DFT (r2SCAN) run on La2Rh4CuSn3 (P-4m2) finished: electrons per atom (filled shells, Cu 3d) = 9.7, band centre from the Fermi level (filled shells, Cu 3d) = -2.59 eV, electrons per atom (filled shells, Sn 5s) = 1.3, band centre from the Fermi level (filled shells, Sn 5s) = -7.99 eV, electrons per atom (filled shells, Sn 5p) = 2.6, band centre from the Fermi level (filled shells, Sn 5p) = -3.10 eV